Simulation summary

r2SCAN+rVV10 run on La₂SiO₅(100) (X1 oxyorthosilicate type) covered by Cr(110) finished: spacing = 1.71 Å
r2SCAN+rVV10 run on YF₃(111) (β-YF3 type) covered by NiAl(110) finished: spacing = 1.87 Å
r2SCAN+rVV10 run on Ca-terminated CaTiO₃(010) (orthorhombic perovskite type) covered by Cu(001) finished: spacing = 2.25 Å
r2SCAN+rVV10 run on CaF₂(111) (fluorite type) covered by Cr(110) finished: spacing = 1.83 Å
r2SCAN+rVV10 run on TiO₂(110) (brookite structure) covered by Ni(001) finished: spacing = 1.49 Å
r2SCAN+rVV10 run on Ta₂O₅(110) (B-type pentoxide type) covered by Pd(001) finished: spacing = 1.96 Å
r2SCAN+rVV10 run on Ta(110) on MgF2(100) (rutile structure) finished: spacing = 2.05 Å
r2SCAN+rVV10 run on Au(111) on SrF2(111) (fluorite structure) finished: spacing = 2.66 Å
r2SCAN+rVV10 run on LaInO₃(100) (orthorhombic perovskite type) covered by Pb(111) finished: spacing = 2.28 Å
r2SCAN+rVV10 run on Ru(0001) on CaSnO3(001) (orthorhombic perovskite structure) finished: spacing = 1.36 Å
r2SCAN+rVV10 run on Li₂O(111) (antifluorite type) covered by Zr(0001) finished: spacing = 2.73 Å
r2SCAN+rVV10 run on TiO₂(101) (rutile structure) covered by Ta(110) finished: spacing = 1.43 Å
r2SCAN+rVV10 run on Si-terminated La₂SiO₅(010) (X1 oxyorthosilicate type) covered by Ni(001) finished: spacing = 1.57 Å
r2SCAN+rVV10 run on Al₂O₃(100) (β-gallia structure) covered by In(101) finished: spacing = 3.21 Å
r2SCAN+rVV10 run on HfO₂(001) (baddeleyite structure) covered by Rh(001) finished: spacing = 1.60 Å
r2SCAN+rVV10 run on Al₂O₃(0001) (corundum structure) covered by TiN(001) finished: spacing = 2.18 Å
r2SCAN+rVV10 run on Pb(111) on SnO2-ended BaSnO3(001) (cubic perovskite structure) finished: spacing = 2.52 Å
r2SCAN+rVV10 run on LiCl(110) (rock salt type) covered by Ir(001) finished: spacing = 2.32 Å
r2SCAN+rVV10 run on Ag(001) on PbWO4(101) (scheelite structure) finished: spacing = 2.38 Å
r2SCAN+rVV10 run on YOF(0001) (rhombohedral oxyfluoride type) covered by Ru(0001) finished: spacing = 2.34 Å
r2SCAN+rVV10 run on ZrO₂(111) (baddeleyite structure) covered by Mo(110) finished: spacing = 1.45 Å
r2SCAN+rVV10 run on LiGaO₂(100) (β-NaFeO2 type) covered by Ni(111) finished: spacing = 1.94 Å
r2SCAN+rVV10 run on MgCO₃(10−14) (calcite type) covered by Pb(111) finished: spacing = 3.11 Å
r2SCAN+rVV10 run on LaScO₃(001) (orthorhombic perovskite type) covered by Nb(110) finished: spacing = 1.85 Å
r2SCAN+rVV10 run on Cr(110) on Y2Si2O7(110) (thortveitite structure) finished: spacing = 1.89 Å
r2SCAN+rVV10 run on MgTiO₃(10−14) (ilmenite type) covered by Ni(111) finished: spacing = 1.50 Å
r2SCAN+rVV10 run on Ca-terminated CaZrO₃(010) (orthorhombic perovskite type) covered by Pb(111) finished: spacing = 2.87 Å
r2SCAN+rVV10 run on TiO₂(101) (anatase structure) covered by Ag(111) finished: spacing = 2.26 Å
r2SCAN+rVV10 run on YVO₄(100) (zircon type) covered by Cu(001) finished: spacing = 1.81 Å
r2SCAN+rVV10 run on Cr(110) on CaO(110) (rock salt structure) finished: spacing = 2.10 Å
r2SCAN+rVV10 run on Hf-terminated SrHfO₃(010) (orthorhombic perovskite type) covered by Ta(110) finished: spacing = 2.23 Å
r2SCAN+rVV10 run on YAlO₃(100) (orthorhombic perovskite type) covered by RuAl(110) finished: spacing = 1.70 Å